cubic yttria, Al_Y center, charge +2, spin 1, on the Y site with 6 O at a mean 2.28 Å, about C2 symmetry, nucleus: Y with 6 O at 2.22 to 2.43 Å, 2.24 Å from the atom with the most spin, mean of 2 alike by HSE06 (remark: the isotropic part lacks core polarization) => A_iso(⁸⁹Y) 4.46 MHz, ⁸⁹Y uniaxial hyperfine constant (A∥ − a_iso)/2 0.08 MHz